First-principles data

With r²SCAN, we obtain for the (001) surface of PtNi2 (space group Immm) (15.5 Å thick layer) (remark: doubtful: it includes the strain energy of another functional's geometry) a surface energy of 2.20 J/m².